Simulation summary

| formula | space group | system | method | calculated band-gap energy [eV] |
|---|---|---|---|---|
| LiYSe2 | Cm | - | HSE | 1.5 |
| hexagonal LiAgO | P$\bar{6}$m2, #187 | - | HSE | 0.8 |
| orthorhombic TlIn$_{3}$I$_{2}$Br$_{2}$ | Pmm2, #25 | - | HSE | 1.6 |
| KCO3 | P-1 | - | HSE | 6.7 |
| NaSCN | R3m | - | HSE | 5.1 |
| orthorhombic LiNbAs | Pnma, #62 | - | r²SCAN | 0.0 |
| rhombohedral ScI$_{3}$ | R$\bar{3}$, #148 | NM calculation | r²SCAN | 2.5 |
| cubic BaNbO$_{3}$ | - | - | PBE0 | 0.0 |